EAM (force field) gives Ni₂Cu₃ in No. 12 a lowest optical phonon at the zone centre (negative if imaginary) of 132.1 cm⁻¹. PET-MAD-S 1.6 (machine-learned potential) predicts that MgLu in P-6m2 has a lowest optical phonon at the zone centre (negative if imaginary) of 106.7 cm⁻¹.